Computed values

| formula | space group | theory | result |
|---|---|---|---|
| CsK2Au3C6 | C2/m, no. 12 | GW (G0W0 from r2SCAN) | computed Eg 3.74 eV |
| Cs2TlScCl6 | P4/mmm | DFT-PBEsol | mean density of states in a window of roughly ±0.2 eV centred on EF 0.158 states/eV per atom |